We ran PBE0-D3(BJ) on gaseous Cd(NMe2)2 and found that its d_Cd-N (central atom-ligand bond) is 1.996 Å, its central Cd atomic charge from intrinsic atomic orbitals is 1.27 e and its atoms-in-molecules (AIM) charge of the central Cd atom is 0.99 e.